According to optPBE-vdW, AgCrTiS4 (space group P2/m) has a calculated electronic gap between occupied and empty levels of 0.133 eV.
According to r2SCAN, a (101)-oriented Mg3RhAg2 surface (space group P4/mmm) (9.1-Å-thick slab) has an E_vac − E_F of 3.75 eV.
At the PBEsol level, a (10-10)-oriented Y3PdZn3Si2 surface (space group P-62m) (11.7-Å-thick slab) shows a surface energy σ of 1.57 J m-2.
At the PBEsol level, the (001) surface of Sc4FeTe (space group C2/c) (5.1 Å film) shows a surface energy σ of 1.21 J m-2.
At the PBEsol level, a (110)-oriented Y4ScAu5 surface (space group P4/mmm) (9.9-Å-thick slab) (remark: doubtful) shows a N(E) within ~0.2 eV of E_F of 0.930 states/eV per atom.
At the r²SCAN+SOC level, RuSnSe (space group P21/c) shows a N(E) within ~0.4 eV of E_F of 0.700 states/eV per atom.
According to PET-OMAD-S+D3(BJ) (machine-learned potential), In3Al2AsSb4 (space group C2) has a Debye temperature (elastic) of 221.5 K.
According to BEEF-vdW, a neutral Mg vacancy defect (site 1 of 2) in Mg2GeO4 (space group R-3) (calculated in a cell of 42 atoms) has a total spin moment m_s of the cell of 2 μB and a largest on-site spin moment of 0.496 μB.
According to PBEsol, V7Ru (space group I4/mmm) has a lowest zone-centre optic mode frequency (negative when imaginary) of 161.2 cm-1.
At the PBEsol level, Cl substituting for F (3-fold site) in β-BaZrF6 (on 1 of 24 sublattice sites) shows a ΔE_sub of 2.82 eV.
At the vdW-DF2 level, HfNbPt14 (space group Cmmm) shows a N(E) within ~0.4 eV of E_F of 0.869 states/eV per atom.
According to GW (G0W0@r²SCAN), Se substituting for O (site 1 of 4) in MgHfTi2O7 (space group C2) (on 1 of 21 sublattice sites) has a calculated largest energy gap near the Fermi level of 4.812 eV and a calculated electronic gap between occupied and empty levels of 4.812 eV.